DFT results

Task: estimate the HSE06 result for a (11-20) slab of rhombohedral YAgOSe in #166 (9.9 Å film).
Answer: valence band maximum below the vacuum level 5.54 eV

Q: What does r2SCAN give for a La dopant on a Sr site (La(Sr)) in monoclinic SrRh2As2 in #14 (1 in 8)?
A: The unit cell dimension a is 4.225 Å, the cell parameter along the b axis is 11.32 Å, the unit-cell parameter c is 8.436 Å, the avg. dopant–NN distance (17 neighbors) is 3.482 Å and the relative change in volume per atom is -0.644 %.

Q: What does PBEsol give for a neutral Cu interstitial in In3As2Sb in P-3m1 (24-atom cell)?
A: The DOS within ~0.4 eV of E_F is 0.444 states/eV per atom.

Task: estimate the HSE06 result for the (001) surface of NbCoGe in Pnma (14.2 Å film).
Answer: computed E_g 0.00 eV

Task: estimate the r2SCAN+rVV10 result for a Mn dopant on a Pt site (Mn(Pt)) (site 1 of 4) in monoclinic NbPt3 in #11 (4.17% Mn).
Answer: DOS within ~0.4 eV of E_F 0.481 states/eV per atom, spin polarization near the Fermi level -9.49 %, total spin magnetic moment of the cell 3.582 Bohr magnetons and maximum atom-resolved spin moment 3.902 Bohr magnetons

Q: What does HSE06 give for a neutral In antisite on the Ag site (In(Ag)) (site 3 of 10) in monoclinic Ag10In3SnSb2 in #6 (32-atom cell, from the pure elements) (remark: doubtful: it includes the strain energy of another functional's geometry)?
A: The defect formation energy is 0.38 eV.

Q: What does PBEsol give for a (0001) slab of rhombohedral NbCo2Ni in #166 (12.3 Å film)?
A: The net spin moment is 0.26 μ_B/atom.

Q: What does OFR2 give for cubic BaPbUCoO6 in #216?
A: The computed E_g is 0.54 eV.